First-principles data

Compound	Symmetry	Method	Electronic DOS in a window of about ±0.4 eV centered on the Fermi energy [states/eV per atom]
SrGa2H2	P-3m1	DFT (PBE)	0.061